Calculated properties

According to PBEsol+SOC, TlAt (space group Fm-3m) (remark: without LO-TO splitting) has a highest zone-center phonon frequency of 44 cm-1. According to PET-MAD-S 1.6 (machine-learned potential), cubic TiOs2Ge (space group No. 225) (remark: without LO-TO splitting) has a highest zone-center phonon frequency of 249 cm-1. At the PET-OMAD-S (machine-learned potential) level, wurtzite MgSe (space group P63mc) (remark: without LO-TO splitting) shows a highest zone-center phonon frequency of 284 cm-1. According to PBEsol, PtSO4 (space group I-4) (remark: without LO-TO splitting) has a highest zone-center phonon frequency of 1019 cm-1.